Simulation summary

RhCu5 (R32), neutral Rh vacancy, 24-atom cell by HSE12s → electronic DOS in a window of about ±0.4 eV centered on the Fermi energy 0.272 states/eV per atom
Ti3Sn (I4/mmm) by HSE → electronic DOS in a window of about ±0.4 eV centered on the Fermi energy 0.764 states/eV per atom